1. a free-standing (001) film of 8 cation layers cut from tetragonal (P42/nmc) Hf0.5Zr0.5O2, indexed on a 3.6 × 3.6 × 5.2 Å cell, Hf and Zr in alternate planes, bare: r²SCAN+rVV10 (remark: not checked against measurements) d_1,2 (cation layers numbered from the surface, mean of both surfaces) 2.638 Å, d_2,3 (cation layers numbered from the surface, mean of both surfaces) 2.613 Å, d_3,4 (cation layers numbered from the surface, mean of both surfaces) 2.601 Å, d_4,5 (cation layers numbered from the surface, mean of both surfaces) 2.599 Å
2. a free-standing (001) film of 12 cation layers cut from tetragonal (P42/nmc) ZrO2, indexed on a 3.6 × 3.6 × 5.2 Å cell, bare: r²SCAN+rVV10 (remark: not checked against measurements) d_1,2 (cation layers numbered from the surface, mean of both surfaces) 2.647 Å, d_2,3 (cation layers numbered from the surface, mean of both surfaces) 2.627 Å, d_3,4 (cation layers numbered from the surface, mean of both surfaces) 2.613 Å, d_4,5 (cation layers numbered from the surface, mean of both surfaces) 2.610 Å, d_5,6 (cation layers numbered from the surface, mean of both surfaces) 2.607 Å, d_6,7 (cation layers numbered from the surface, mean of both surfaces) 2.608 Å
3. a free-standing (100) film of 8 cation layers cut from tetragonal (P42/nmc) HfO2, indexed on a 3.6 × 3.6 × 5.2 Å cell, with 1 × (3 O replaced by 2 N) on each face per 37 Å² cell: r²SCAN+rVV10 (remark: not checked against measurements; it may have no barrier to the lower form; only metastable) d_1,2 (cation layers numbered from the surface, mean of both surfaces) 1.630 Å, d_2,3 (cation layers numbered from the surface, mean of both surfaces) 1.694 Å, d_3,4 (cation layers numbered from the surface, mean of both surfaces) 1.905 Å, d_4,5 (cation layers numbered from the surface, mean of both surfaces) 1.682 Å